Computed values

[rev-vdW-DF2 on r2SCAN+rVV10 geometries] amorphous La2Si2O7, reaction Si-O + HF → Si-F + H-O of one molecule with one Si-O bond, lowest found in a search over such bonds (remark: barely checked against measurements; a learned potential made the glass; probably about 0.2 eV too low, to judge by coupled cluster on molecules; the search is unsure in glasses with a metal; the molecule may have easier ways to react; the attacked bond doesn't fully break): TS energy (relative to the isolated molecule and bare glass) = -0.46 eV
[r2SCAN on r2SCAN+rVV10 geometries] Y2Si2O7 with an amorphous structure, reaction Si-O + HF → Si-F + H-O of one molecule with one Si-O bond, single typical site: bond length 1.64 Å, Si under attack with 4 O neighbors, departing O with 2 Si neighbors and a bond angle of 134° (remark: barely checked against measurements; a learned potential made the glass; other bonds change too; probably about 0.2 eV too low, to judge by coupled cluster on molecules; the search is unsure in glasses with a metal; leaves out any barrier to the bond's final parting): TS energy (relative to the isolated molecule and bare glass) = 1.22 eV
[r2SCAN on r2SCAN+rVV10 geometries] amorphous Si-O-C network in which 9% of the atoms are C and none are H (model stoichiometry Si42C10O64), reaction Si-O + H2S → Si-SH + H-O of one molecule with one Si-O bond, lowest-lying among such bonds considered (remark: barely checked against measurements; the glass is a bond-switching model; probably about 0.2 eV too low, to judge by coupled cluster on molecules): TS energy (relative to the isolated molecule and bare glass) = 0.78 eV
[r2SCAN+rVV10] Hf2Si2O5N2 with an amorphous structure, reaction Si-O + NH3 → Si-NH2 + H-O of one molecule with one Si-O bond, lowest-lying among such bonds considered (remark: barely checked against measurements; a learned potential made the glass; probably about 0.2 eV too low, to judge by coupled cluster on molecules; the search is unsure in glasses with a metal): TS energy (relative to the isolated molecule and bare glass) = 0.43 eV
[PBE0-D3(BJ) on r2SCAN+rVV10 geometries] borophosphosilicate glass with three B and two P to 14 Si (modelled as Si28B6P4O75), reaction Si-O + H2S → Si-SH + H-O of one molecule with one Si-O bond, lowest found in a search over such bonds (remark: barely checked against measurements; the glass is a bond-switching model; probably about 0.2 eV too low, to judge by coupled cluster on molecules; includes a lasting rearrangement of the glass): TS energy (relative to the isolated molecule and bare glass) = 0.99 eV
[RPBE//r2SCAN+rVV10] hydroxylated monoclinic HfO2(-111), with 2.3 terminal OH and 2.3 bridging OH per nm², reaction O-H* + SiMe3(NHSiMe3) → O-SiMe3* + SiMe3(NH2) (first ligand exchange), 1.31 nm² cell (remark: r2SCAN+rVV10 missed its lab check on barriers; a higher saddle may lie on the way; other bonds change too; the barrier may be largely the molecule's release from another site): transition-state energy relative to the separated reactants = 1.77 eV, reverse barrier from the adsorbed products = 1.72 eV, effective energy barrier including the desorption step (largest climb from any state to any later state) = 1.77 eV
[r2SCAN on r2SCAN+rVV10 geometries] amorphous SiO2 of low density, reaction Si-O + H2 → Si-H + H-O of one molecule with one Si-O bond, at one 1.62 Å bond picked for a low transition state, with the attacked Si bonded to 4 O, and the leaving O to 2 Si at an angle of 129° to the bond (remark: barely checked against measurements; the glass is a bond-switching model; probably about 0.2 eV too low, to judge by coupled cluster on molecules): TS energy (relative to the isolated molecule and bare glass) = 2.14 eV, barrier height from the molecule's lowest-energy configuration adjacent to the bond = 2.17 eV
[r2SCAN+rVV10] As2Se3 with an amorphous structure, reaction As-Se + H2 → As-H + H-Se of one molecule with one As-Se bond, averaged over 3 representative bonds (remark: barely checked against measurements; a learned potential made the glass; probably about 0.2 eV too low, to judge by coupled cluster on molecules; many such bonds gave no path; at some sites the attacked bond doesn't fully break): TS energy (relative to the isolated molecule and bare glass) = 1.72 eV, barrier height from the molecule's lowest-energy configuration adjacent to the bond = 1.34 eV